Computed values

Compound, Space group, Theory, Average volume per atom [Å^3/atom]
Sr2CoN, I4/mcm, DFT (PBEsol), 23.7